- substrate-free ZrO2 film 6 cation layers thick, cut parallel to the (100) plane of the monoclinic P21/c crystal, pristine surfaces, ε_biaxial = -1.5%: r²SCAN+rVV10 (remark: not checked against measurements) mean cation–anion bond length in cation layer 1 (numbered from the surface, average of the two faces) 2.084 Å, mean cation–anion bond length in cation layer 2 (numbered from the surface, average of the two faces) 2.131 Å, mean cation–anion bond length in cation layer 3 (numbered from the surface, average of the two faces) 2.135 Å
- vacuum-separated HfO2 (101) slab containing 5 cation planes and constructed from the tetragonal structure (space group P42/nmc), both surfaces with 1 × (2 Cl in place of one O) per 45 Å² cell each, indexed to a 3.6 Å × 3.6 Å × 5.2 Å cell: r²SCAN+rVV10 (remark: not checked against measurements) mean cation–anion bond length in cation layer 1 (numbered from the surface, average of the two faces) 2.162 Å, mean cation–anion bond length in cation layer 2 (numbered from the surface, average of the two faces) 2.141 Å, mean cation–anion bond length in cation layer 3 (numbered from the surface, average of the two faces) 2.145 Å